DFT results

## trigonal AlGa$_2$P$_2$As in P3m1
SCAN results
remark: doubtful
electron band mass: 0.38 m₀

## trigonal Mg$_2$CaSb$_2$ in P$\bar{3}$m1
LDA (VWN) results
electron band mass: 0.29 m₀

## orthorhombic Ta$_2$O$_5$ (tantala) in Pmm2, -1.2% axial strain in the [010] direction
PBEsol results
electron band mass: 0.58 m₀

## orthorhombic Sc$_2$CdS$_4$ in Ama2
PBE results
electron band mass: 1.21 m₀

## hexagonal SiCO$_4$ in P6$_3$mc
PBE results
electron band mass: 0.63 m₀

## tetragonal GaBiO$_3$ in I4/mcm
r²SCAN results
electron band mass: 0.26 m₀

## rhombohedral In$_2$Sc$_2$YN$_5$ in R$\bar{3}$m
PBEsol results
electron band mass: 0.34 m₀

## rhombohedral NaBiO$_3$ (sodium bismuthate(V)) in R3c
LDA results
electron band mass: 0.51 m₀

## AlAs (aluminum arsenide), [001] axis strained by +2.4%, remaining dimensions unchanged
PBE+D3(BJ) results
electron band mass: 0.45 m₀
experiment: unstrained AlAs (F-43m): electron mass 0.35 m_e (density-of-states, approximate)

## orthorhombic TaTlO$_4$ in Cmc2$_1$
PBE results
electron band mass: 0.36 m₀

## monoclinic Ge$_2$SSe in P2$_1$/m
LDA results
electron band mass: 0.18 m₀

## ceria (cerium dioxide), ε$_{biax}$ = +2% in the (111) plane
LDA results
remark: doubtful
electron band mass: 3.42 m₀

## high cristobalite (silicon dioxide), -1.2% axial strain in the [001] direction
PBE+D3(BJ) results
electron band mass: 1.14 m₀
experiment: SiO2 (amorphous): electron mass 0.5 m_e (film, tunnelling effective mass, thermally grown thin oxide, Fowler-Nordheim tunnelling)

## monoclinic SnHfSi$_2$O$_8$ in Pm, ε$_{biax}$ = +2% in the (001) plane
PBEsol results
electron band mass: 0.41 m₀

## theta-Al2O3 in C2/m, -1% biaxial strain in the (001) plane
PBEsol results
electron band mass: 0.38 m₀

## Sr2MgGe2O7 in P-421m, +1% uniaxial strain along [001]
PBEsol results
electron band mass: 0.40 m₀